{"compound": "C11b WSi2", "system": "neutral Si antisite on the W site (Si(W)), 27-atom supercell at -3.6% (001) epitaxial strain", "method": "DFT (PBEsol)", "DOS near EF (about ±0.4 eV) [states/eV per atom]": 0.246}
{"compound": "In2Ga4PSb5", "space_group": "Pm", "system": "Mg substituting for In (next to 4 Sb), 1 in 4", "method": "DFT (PBE)", "DOS near EF (about ±0.4 eV) [states/eV per atom]": 0.163}
{"compound": "Fe6Al2C", "space_group": "#123", "system": "Co-for-Fe substitution (Co(Fe)) (14-fold site), 1 in every 24 substituted", "method": "DFT (PBEsol)", "DOS near EF (about ±0.4 eV) [states/eV per atom]": 0.815, "spin polarization ratio near the Fermi energy [%]": -38.48, "net μ_spin per cell [μB]": 38.03, "largest local spin magnetic moment μ_spin [μB]": 2.213}
{"compound": "TiTaNbC3", "space_group": "#44", "system": "neutral C vacancy (V(C)) (site 2 of 3), 30-atom supercell", "method": "vdW-DF-cx", "DOS near EF (about ±0.4 eV) [states/eV per atom]": 0.309}
{"compound": "FeAg", "space_group": "P4/mmm", "method": "DFT (PBE)", "DOS near EF (about ±0.4 eV) [states/eV per atom]": 0.922, "spin polarization ratio near the Fermi energy [%]": -67.76, "largest local spin magnetic moment μ_spin [μB]": 2.833}
{"compound": "ZrN", "space_group": "I4/mmm", "system": "under -3% of biaxial strain in the (001) plane", "method": "r2SCAN meta-GGA", "DOS near EF (about ±0.4 eV) [states/eV per atom]": 0.302}
{"compound": "Na4MgAu", "space_group": "#97", "system": "Mn-for-Mg substitution (Mn(Mg)), 1 in every 4 substituted", "method": "DFT (PBEsol)", "DOS near EF (about ±0.4 eV) [states/eV per atom]": 0.438, "spin polarization ratio near the Fermi energy [%]": -12.86, "net μ_spin per cell [μB]": 4.285, "largest local spin magnetic moment μ_spin [μB]": 4.040}
{"compound": "HfTaS2Se2", "system": "sheet", "method": "DFT (PBE)", "remark": "doubtful", "DOS near EF (about ±0.4 eV) [states/eV per atom]": 0.368}